We ran HSE12s on GaAlAs₂ [No. 26] and found that its computed E_g (direct) is 1.926 eV.

We ran GW (G0W0 from r2SCAN) on PbGe4O9 [C2] (+1.2% uniaxial strain along [100]) and found that its computed E_g (direct) is 5.514 eV.